Simulation summary

With RPBE//rev-vdW-DF2, we obtain for the reaction N2H4* → 2 NH2* on Mo(110) precovered with 8.9 Cl per nm² (1.12 nm² cell) (remark: the layer rearranges into a higher form than its reference, and a lower one may exist) a reverse activation barrier from the separately adsorbed products of 2.47 eV and a difference in gas-referenced transition-state energy between the covered and clean surfaces (covered − clean) of 2.21 eV.
Calculations on an O atom (in C3H11HfO6Ti; bonded to C and Ti; one of 2 alike) of the adsorbed product of the step Hf-O-H* + Ti(OMe)4 → Hf-O-Ti(OMe)3* + MeOH (earlier: HfCl4 binds at O-H and loses Cl as HCl, then H2O replaces the grafted group's Cl with OH, releasing HCl (three times)) on α-cristobalite SiO2(101) with 4.9 Q³ silanols/nm² (surface concentration Γ = 0.61 nm⁻²) with r2SCAN ΔSCF on r2SCAN+rVV10 geometries (remark: not checked against measurements; the product may have lower forms) yield a core-level O 1s binding-energy shift (relative to O bonded to C and Ti in gaseous Ti(OMe)4) of 0.66 eV, an initial-state part of the O 1s shift (relative to O bonded to C and Ti in gaseous Ti(OMe)4) of 1.23 eV and a final-state (screening) part of the O 1s shift (relative to O bonded to C and Ti in gaseous Ti(OMe)4) of -0.57 eV.
With hybrid DFT (HSE06), we obtain for Cu on Hf's site in HfZrO4 (P21) (an ordered alloy) (remark: a further charge may be stable; this method missed its lab check) a lowest charge state that is stable of -3 e.
With r2SCAN+rVV10, we obtain for adsorbed GeH4 on a bare α-Al2O3 (0001) surface (adsorbed as the whole molecule, 0.73 per square nanometre) a net Bader charge of the adsorbate of 0.01 e and a change in vacuum level on adsorption of -0.33 eV.
Calculations on the band of the Hf-O stretch of OH bonded to Hf (3 modes per cell) on OH-terminated amorphous HfO2 (6.7 OH nm⁻²) (cell area 1.2 nm²) with r2SCAN+rVV10 (remark: such values missed their lab check in r2SCAN+rVV10; one small patch, and a learned potential made the glass) yield a harmonic wave number of the lowest-energy mode in the band of 522 cm-1 and an ω_harm (highest mode of the band) of 573 cm-1.
Calculations on N(CH3)3 transfer from adsorbed AlH3(N(CH3)3) to the Cu(111) surface (leaving adsorbed AlH3) with rev-vdW-DF2 (remark: this method puts whole depositions too far uphill) yield a ΔE of reaction with adsorbates at infinite separation of 0.35 eV.
Calculations on Zr2Si (dizirconium silicide) (I4/mcm, no. 140) (0.2 at.% Zr-rich) with r2SCAN + dilute-defect thermodynamics (remark: this method missed its lab check on diffusion in compounds) yield a Q_eff (Si vacancy, ∥ c, 300 °C), formation plus migration of 1.95 eV, a Q_eff (Zr vacancy, ∥ c, 300 °C), formation plus migration of 6.67 eV, a Q_eff ∥ c (300 °C, Zr antisite-vacancy pair, formation + migration) of 2.22 eV, an effective activation energy for divacancy-mediated diffusion along the c axis at 300 °C (formation + migration) of 5.62 eV, an effective activation energy of Si interstitial diffusion along the c axis at 300 °C (formation + migration) of 6.59 eV and an effective activation energy of Zr interstitial diffusion along the c axis at 300 °C (formation + migration) of 5.76 eV.
With HSE06 ΔSCF on r2SCAN+rVV10 geometries, we obtain for a Cl atom (in Cl2HOTi; bonded to Ti; one of 2 alike) of the adsorbed product of the step O-TiCl3* + H2O → O-TiCl2(OH)* + HCl (earlier: TiCl4 binds at O-H and loses Cl as HCl) on hydroxylated anatase TiO2 (001) facet with 4.7 singly coordinated OH groups per nm² (surface concentration Γ = 0.78 nm⁻²) (remark: not checked against measurements; the real surface's full reconstruction is left out; the product may have lower forms) a Cl 2p3/2 core-level shift with respect to Ti-bound Cl in gaseous TiCl4 of -1.86 eV.
With LAK, we obtain for TiNiGe (Pnma, no. 62) (crystal structure from r2SCAN, cell edges b, a, c in order of increasing length) an areal ballistic conductance for transport normal to the (001) plane of 0.0557 ×10¹⁵ S/m², an areal ballistic conductance for transport normal to the (100) plane of 0.0430 ×10¹⁵ S/m², an areal ballistic conductance for transport normal to the (010) plane of 0.0772 ×10¹⁵ S/m², an areal ballistic conductance for transport normal to the (110) plane of 0.0718 ×10¹⁵ S/m², an areal ballistic conductance for transport normal to the (101) plane of 0.0506 ×10¹⁵ S/m² and an areal ballistic conductance for transport normal to the (011) plane of 0.0739 ×10¹⁵ S/m².
Calculations on the complex formed by an O-site vacancy and an O-site vacancy (V(O)–V(O)) in m-zirconium dioxide (charge -1, spin 1/2, on the O site with 4 Zr at a mean 2.21 Å and the O site with 4 Zr at a mean 2.21 Å, about Ci symmetry, nucleus: Zr with 6 O at 2.05 to 2.29 Å, 3.36 Å from the atom with the most spin, mean of 2 alike) with PBEsol on HSE06 geometries (remark: not checked against measurements) yield a ⁹¹Zr nuclear quadrupole coupling constant (NQCC) of -30.8 MHz.
Calculations on the gas-phase reaction CuI → Cu + I with r2SCAN+rVV10//PBE0-D3(BJ) (remark: not checked against measurements) yield a 298 K enthalpy of reaction of 279.4 kJ/mol.
Calculations on the elementary step NH2* → NH* + H* at the Co/Si-terminated (100) surface of CoSi with harmonic transition-state theory on r2SCAN+rVV10//rev-vdW-DF2 (remark: the same calculation in rev-vdW-DF2 missed its lab check on barriers; the energy of spin polarization is rev-vdW-DF2's; the slab's lower magnetic state isn't used) yield a lg(k_fwd/s⁻¹) at 200 °C of -2.0, a lg(k_fwd/s⁻¹) at 300 °C of 0.7 and a lg(k_fwd/s⁻¹) at 400 °C of 2.7.
Calculations on Al0.75Sc0.25N:Zn,O (rock salt, Zn cation fraction 8.33%, O anion fraction 8.33%) (stress-free, Al32Sc12Zn4N44O4 SQS supercell, one configuration) with DFT (PBEsol) (remark: the same calculation in r2SCAN+rVV10 missed its lab check) yield a total energy relative to the wurtzite structure of 106.5 meV per formula unit.
Calculations on gaseous BCl(NH3) (name: amminechloroboron) with binary-encounter-Bethe (BEB) theory on Hartree-Fock orbitals with an ωB97M-V threshold (remark: not checked against measurements) yield a total electron ionization cross section at 50 eV of 8.70 Å², a total electron ionization cross section at 70 eV of 8.92 Å², a total electron ionization cross section at 100 eV of 8.46 Å², a total electron ionization cross section at 200 eV of 6.49 Å², a total electron ionization cross section at 500 eV of 3.71 Å² and a total electron ionization cross section at 1000 eV of 2.23 Å².
Calculations on a Zn atom (bonded to 4 O; 3.44 Å from the defect) at interstitial H (charge +1; as a hydroxyl; nearest metals Zn at 2.4 Å, Zn at 2.6 Å, Zn at 2.6 Å, Zn at 3.0 Å and Ga at 3.0 Å) in amorphous ternary oxide containing gallium and zinc in a mole ratio of 1 to 5 with DFT (r2SCAN) (remark: not checked against measurements; a learned potential made the glass; without the cell's charged background, about 0.2 eV higher per unit of positive charge; with the core hole its sign may differ) yield a Zn 1s BE shift (initial state only) vs. mean Zn BE of the defect-free film of 0.40 eV and a Zn 1s binding energy shift without final-state effects, relative to the same atom in the absence of the defect of 0.17 eV.
With rev-vdW-DF2, we obtain for O2(ad) on a Ru(0001) slab preloaded with 2.5 acac ligands per nm² (1.59 nm² cell, acac: acetylacetonate) (remark: this method missed its lab check on clean surfaces; an adsorbed state may be short-lived) a binding energy to the surface (negative if bound) of -2.64 eV.
With transition-state theory on r2SCAN+rVV10, we obtain for the reaction Si-O + HF → Si-F + H-O of one molecule with one Si-O bond in porous organosilica glass (SiCOH) with Me/Si = 2/3 (simulation cell: Si27C18O45H54) (site selected as typical, Si–O distance 1.63 Å, first shell of 3 O and 1 C for the attacked Si and 2 Si for the leaving O, Si–O–Si = 133°) (remark: not checked against measurements; the glass is a bond-switching model; no tunnelling or back reaction) a log10 of the frequency factor in s⁻¹ at 900 °C, zero-point term included of 12.3.
With rev-vdW-DF2, we obtain for the reaction SiHF2* → SiF2* + H* on Si-terminated NbSi2(10-12) a length of the breaking Si-H bond in the transition state of 2.02 angstrom, a ν_imag of the transition state (magnitude, slab frozen) of 229 cm-1, a Bader charge on the adsorbate in the transition state (net) of -0.51 e and a ZPE(TS) − ZPE(reactant state) of -0.08 eV.
With DFT (r2SCAN), we obtain for a Si vacancy near the interface of SiO2 on 4H-SiC(11-20) (6.8 Å into the 4H-SiC from interface 2, at a site bonded to 4 C, Fermi level at the VBM of 4H-SiC, against Si) (remark: one site in one model; not checked against measurements) an E_f (q = -1) of 8.55 eV, an E_f (q = -2) of 10.63 eV, an E_f (q = -3) of 12.98 eV and an E_f (q = -4) of 15.83 eV.
With B2GP-PLYP-D3(BJ)//ωB97X-D3(BJ), we obtain for the gas-phase dissociative electron attachment e⁻ + Zr(NEtMe)3 → Zr(NEtMe)2 + NEtMe⁻ (remark: not checked against measurements; a ground state's spin is unsure) a thermochemical threshold at 0 K of 3.39 eV.
With ωB97M-V/SMD//B3LYP-D4, we obtain for the wet-etch step in which HF in water breaks the Si-O bond of the SiO2 cluster model Si(OH)F2-OSiH3 (3 additional explicit water molecules, 1 M etchant, associative mechanism) (remark: this method missed its lab check) an electronic energy change on forming the reactant complex from the isolated reactants of -32.5 kJ/mol, an electronic energy ΔE of transition state 1 (2 hydrogen transfers and Si–F bond formation) referenced to the free reactants of -20.7 kJ/mol, an electronic energy of INT1 (adduct) relative to the isolated reactants of -53.1 kJ/mol, a TS2 electronic energy (H transfer, vs. free reactants) of -29.7 kJ/mol, a relative electronic energy of the second intermediate (adduct, separated reactants set to zero) of -34.1 kJ/mol and a relative electronic energy of TS3 (Si-O scission, separated reactants set to zero) of -25.7 kJ/mol.
With r2SCAN+rVV10//rev-vdW-DF2, we obtain for the reaction Al(CH3CH(CH2)CH3)2* + TiCl4* → Al(CH3CH(CH2)CH3)2Cl* + TiCl3* on Al-terminated Al3Ti(110) (remark: the same calculation in rev-vdW-DF2 missed its lab check; further bonds break past the saddle) an E_act vs. separately adsorbed reactants of 0.64 eV.
With rev-vdW-DF2, we obtain for the elementary step CH3C(CH2)NC* → CH2C(CH2)NC* + H* at the Ni/Si-terminated (111) surface of NiSi (remark: not checked against measurements; the surface itself rearranges) a ΔE of reaction with adsorbates at infinite separation of 0.11 eV.
Calculations on the gas-phase ligand exchange Ru(Me-amd)2(CO)2 + BH3 → RuH(Me-amd)(CO)2 + BH2N(C(CH3)(NCH3))(CH3) (Me-amd: N,N'-dimethylacetamidinate) with transition-state theory with Eckart tunneling on ωB97M-V//ωB97X-D3(BJ) (remark: not checked against measurements; in ωB97M-V at 300 °C it's limited by collisions, so only an upper bound; overstated, as the saddle lies below the reactants; the pair may be trapped as a complex) yield a log10 k at 100 °C (high-pressure limit, k in cm³ molecule⁻¹ s⁻¹) of -9.2, a log10 k at 200 °C (high-pressure limit, k in cm³ molecule⁻¹ s⁻¹) of -9.2, a log10 k at 300 °C (high-pressure limit, k in cm³ molecule⁻¹ s⁻¹) of -9.2 and a log10 k at 400 °C (high-pressure limit, k in cm³ molecule⁻¹ s⁻¹) of -9.5.
With B2GP-PLYP-D3(BJ)//ωB97X-D3(BJ), we obtain for the gas-phase dissociative ionization e⁻ + GeMe3(Me-amd) → GeMe2(Me-amd)⁺ + CH3 + 2 e⁻ (Me-amd: N,N'-dimethylacetamidinato) (remark: not checked against measurements) a thermochemical threshold at 0 K of 7.60 eV.
With vdW-DF2, we obtain for acetone adsorbed on bare RuO2(110) (coverage 0.85 per nm², intact) (remark: the same calculation in r2SCAN+rVV10 missed its lab check) a ΔE_ads (negative means binding) of -1.32 eV.
Calculations on the complex formed by a C-on-N substitution and a B-on-Si substitution (C(N)–B(Si)) in β-silicon nitride (charge -1, spin 1/2, on the N site with 3 Si at a mean 1.73 Å, about Cs symmetry, nucleus: B with 3 N at 1.62 Å and 1 C at 1.64 Å, part of the defect, 1.64 Å from the atom with the most spin) with hybrid DFT (HSE06) (remark: in a test radical the isotropic part was over 25% off the all-electron value) yield a smallest-magnitude principal value of the ¹¹B hyperfine tensor of -21.8 MHz, an intermediate-magnitude principal value of the ¹¹B hyperfine tensor of -25.3 MHz, a largest-magnitude principal value of the ¹¹B hyperfine tensor of -27.0 MHz and a core contribution to A_iso(¹¹B) of 1.99 MHz.
Calculations on an inhibitor layer of acetic acid (bound by AcOH + OH* → C2H3O2* + H2O) on native oxide of molybdenum, modeled as amorphous MoO3 with 4.1 OH per nm² (1.46 nm² supercell) with r2SCAN+rVV10 (remark: this method missed its lab check on layers' densities and losses; one patch of a glass that a learned potential made; the full layer is unfavourable at 200 °C and 100 Pa) yield a saturated surface coverage, with filling stopped when sites run out or the energy gain per further molecule is more than 0.6 eV below that of the first of 4.1 molecules per nm².
With HISS, we obtain for a Si dangling bond (backed by two Si and one Ge) with added F near the interface of HfO2/SiO2 on Si0.75Ge0.25(001) strained to Si (depth 0.5 Å in Si0.75Ge0.25 from interface 1, upper Si0.75Ge0.25(001)/SiO2 interface) (remark: one site in one model; shallow levels aren't counted; a lower structure may be missing) a charge state stable throughout the band gap of Si0.75Ge0.25 of 0.00 e.
With scalar-relativistic ωB97M-V, we obtain for the Ni + Se system (two neutral atoms in free space) (lowest-lying state found, central collision (b = 0), energy in the centre-of-mass frame) (remark: not checked against measurements) an internuclear separation at closest approach for E = 1 eV of 1.636 angstrom, an internuclear separation at closest approach for E = 3 eV of 1.566 angstrom, an internuclear separation at closest approach for E = 10 eV of 1.421 angstrom, an internuclear separation at closest approach for E = 30 eV of 1.231 angstrom, an internuclear separation at closest approach for E = 100 eV of 0.995 angstrom and an internuclear separation at closest approach for E = 300 eV of 0.790 angstrom.
Calculations on an O atom (bonded to 3 In and 1 Zn; 3.34 Å from the defect) at interstitial H (charge +1; as a hydroxyl; nearest metals Zn at 2.4 Å, In at 2.5 Å, In at 2.7 Å, In at 2.7 Å and Zn at 3.6 Å) in amorphous InGaZnO4 of low density (5.24 g/cm³) with DFT (r2SCAN) (remark: not checked against measurements; a learned potential made the glass; without the cell's charged background, about 0.2 eV higher per unit of positive charge; with the core hole its sign may differ) yield an O 1s BE shift (initial state only) vs. mean O BE of the defect-free film of 0.47 eV and an O 1s binding energy shift without final-state effects, relative to the same atom in the absence of the defect of 0.24 eV.
Calculations on a B atom (in BCl2; bonded to 2 Cl, and to O of the surface) of reacted BCl3 (split into BCl2HO (with OH from the slab, with no bond to the surface) and Cl (on Si)) on OH/H-terminated Si(100)-(2×1) (one of each per dimer, all OH on the same side of the dimer row) (surface concentration Γ = 0.85 nm⁻²) with r2SCAN+rVV10 (remark: other products may be lower) yield a smallest bond length d(B–Cl) of 1.76 angstrom, a longest B–Cl bond of 1.77 angstrom, a B–O(surf) bond length of 1.33 angstrom and a height h above the top non-H atom of the adsorbate-free slab of 2.0 angstrom.